* amorphous InGaZnO4 of low density (4.75 g/cm³), O atom (bonded to 1 In and 2 Ga; 3.31 Å from the defect) at interstitial H (charge +1; as a hydroxyl; nearest metals Ga at 2.6 Å, In at 2.8 Å, Ga at 2.9 Å, Zn at 3.0 Å and Zn at 3.4 Å): LAK on r2SCAN geometries (remark: such values missed their lab check; a learned potential made the glass) quadrupole coupling C_Q of ¹⁷O 3.76 MHz
* a-In–Ga–Zn–O with cation ratio In:Ga:Zn = 2:1:1, O atom (of a hydroxyl; neighbours In at 2.24 Å (which has 6 O), In at 2.39 Å (5 O), In at 2.44 Å (6 O); H at 0.993 Å; 0.99 Å from the defect) at interstitial H (charge -1; as a hydroxyl; nearest metals In at 2.5 Å, In at 2.7 Å, Zn at 2.8 Å, Zn at 2.8 Å and In at 2.9 Å): DFT (r2SCAN) (remark: such values missed their lab check; a learned potential made the glass; the structure isn't a minimum in HSE06; metals trap two of the electrons, and in HSE06 such forms are almost never as stable as charge +1; includes a lasting rearrangement of the glass; the sign means little, as η is near 1) quadrupole coupling C_Q of ¹⁷O -5.10 MHz, field-gradient asymmetry η 0.95